DFT results

crystal	space group	case	theory	remark	result	experiment
Al$_{5}$NiPt$_{3}$	P3m1, no. 156	-	PET-OMat-S (machine-learned potential)	-	elastic constant C$_{44}$ 17.69 GPa; ν$_{VRH}$ 0.426; longitudinal wave speed c$_{L}$ in a polycrystal 4.299 km/s; isotropic aggregate V$_{S}$ 1.544 km/s; Debye temperature derived from elastic moduli 202.8 K	-
BaPdIn	C2/m	(010) surface, 9.5 Å film	r²SCAN+SOC	doubtful: it includes the strain energy of another functional's geometry	surface formation energy 0.80 J/m2	-
Al$_{3}$CoSn$_{2}$Y$_{3}$	P$\bar{6}$2m, no. 189	(10$\bar{1}$0)-oriented surface, 12.4 Å thick layer	r²SCAN+rVV10	-	work function φ 3.55 eV	-
Ba$_{2}$CuO$_{3}$	Immm, no. 71	Bi$_\text{Cu}$, doped with 11.1% bismuth	r²SCAN	doubtful: the cells may differ in a second way, such as a distortion that only some of them made, so their differences needn't come from the stated change	DOS within ~0.4 eV of E$_{F}$ 0.141 states/eV per atom	-
Co$_{3}$FeSc$_{2}$	P6$_{3}$/mmc, no. 194	(10$\bar{1}$0)-oriented surface, 4.2 Å thick layer	PBEsol+SOC	-	surface formation energy 2.13 J/m2	-
CsTeTl	P3m1, no. 156	(11$\bar{2}$0)-oriented surface, 12.4 Å thick layer	TASK	-	VBM depth below vacuum 3.57 eV	-
indium gallium aluminum phosphide (In2GaAlP4)	Pc	V_P⁰ (next to 1 Al, 2 Ga and 1 In), supercell size: 32 atoms	HSE06	-	calculated largest eigenvalue gap in the neighborhood of the Fermi level 0.569 eV; calculated gap between the highest occupied and lowest unoccupied levels 0.240 eV; total magnetic moment per cell 1 μB; largest local spin magnetic moment μ$_{spin}$ 0.140 μB	undoped Al0.25Ga0.25In0.5P (alloy, F-43m): band gap = 2.25 eV (disordered alloy, at direct-indirect crossover composition)
SrCaCuGe2Si	Fmmm	neutral Ca-on-Sr antisite, 24-atom cell	r²SCAN	-	average outward displacement of the defect's nearest neighbors -0.026 Å; largest displacement magnitude among host-lattice atoms 0.033 Å	-
Ga$_{2}$NP	-	(110)-oriented slab, thickness t ≈ 9 Å (ordered-cell indices), As substitution at the outermost P sites	PBEsol	-	VBM depth below vacuum 5.33 eV	-
Al$_{2}$Br$_{4}$I$_{2}$Sn	P1, no. 1	-	PET-OMAD-S+D3(BJ) (machine-learned potential)	-	volume per atom 31.7 Å3/atom	-
Mn5Si3-type Zr5Si3	P63/mcm	Mo substituting for Zr (8-fold site), 1 in 20	r²SCAN	-	DOS within ~0.4 eV of E$_{F}$ 0.502 states/eV per atom	-
yttrium hexaboride	Pm$\bar{3}$m, no. 221	(110)-oriented surface, 8.6 Å thick layer	LDA	-	work function φ 5.48 eV	YB6 (Pm-3m): work function = 2.22 eV (Richardson work function, thermionic emission)